DFT results

Within r2SCAN+rVV10, InLi2I3 (C2/m) is found to have a Li–I nearest-neighbor distance of 2.73 Å and an In–I nearest-neighbor distance of 3.27 Å.

YCu2F8 (I422) was studied in r2SCAN, where its number of 4d electrons per yttrium atom in filled states equals 0.9, its EF-referenced center of mass of the occupied Y 4d partial DOS equals -4.20 eV, its number of 3d electrons per copper atom in filled states equals 9.0, its EF-referenced center of mass of the occupied Cu 3d partial DOS equals -2.39 eV, its number of 2p electrons per fluorine atom in filled states equals 5.6 and its EF-referenced center of mass of the occupied F 2p partial DOS equals -3.48 eV.

Within r2SCAN, Cs3B3O4(OH)4·2H2O (Cmc21) is found to have a mean Bader atomic volume of cesium of 34.3 Å³, a mean Bader atomic volume of hydrogen of 1.9 Å³, a mean Bader atomic volume of boron of 1.4 Å³ and a mean Bader atomic volume of oxygen of 16.2 Å³.

Within HSE06, CsSrMoF6 (Imma) is found to have a calculated VBM–CBM gap of 3.7 eV.

Within r2SCAN, Ga3Zn5Mg2 (Ibam) is found to have a number of 3d electrons per zinc atom in filled states of 10, an EF-referenced center of mass of the occupied Zn 3d partial DOS of -7.71 eV, a number of 4s electrons per gallium atom in filled states of 1.5, an EF-referenced center of mass of the occupied Ga 4s partial DOS of -6.70 eV, a number of 4p electrons per gallium atom in filled states of 3.4 and an EF-referenced center of mass of the occupied Ga 4p partial DOS of -3.15 eV.

Within r2SCAN+rVV10, ZrUK2S6 (P2_1/c) is found to have a number of 3p electrons per sulfur atom in filled states of 4.6 and an occupied S 3p band center relative to the valence band maximum of -2.07 eV.

As2OS2 (P-1) was studied in r2SCAN+rVV10, where its bulk modulus K equals 20 GPa.

Within r2SCAN, AuPdO2 (C2/m) is found to have an Au–O nearest-neighbor distance of 2.00 Å and a Pd–O nearest-neighbor distance of 2.02 Å.

CsH2ICl8 (P-1) was studied in r2SCAN+rVV10, where its hole effective mass at 11 degrees from the direction perpendicular to the ab plane equals 3.3 mₑ, its hole eff. mass (9° from a) equals 5.2 mₑ and its hole effective mass mh* at 10° from the b* axis equals 13 mₑ.

Within r2SCAN, Pd5Mo (Cmmm) is found to have a bulk modulus K of 199 GPa.

Within r2SCAN, La2Ir4GaAs3 (P-4m2) is found to have a partial DOS of As 4p states at EF per eV and As atom of 0.26.

Within r2SCAN, Ag2Ca2Ba (Cmc2_1) is found to have an abs. cross section per particle volume (small sphere in water, 400–700 nm) of 53 μm²/μm³ and an abs. cross section per particle volume (small sphere in water, 700–1350 nm) of 5.6 μm²/μm³.